Computed values

Formula & Space group & Theory & ΔE$_f$ [eV atom⁻¹] \\
\hline
In$_4$Cu$_4$AgPd$_3$ & No. 156 & GGA-PBEsol & -0.17 \\
AuTi$_6$As$_2$ & No. 189 & r²SCAN & -0.70 \\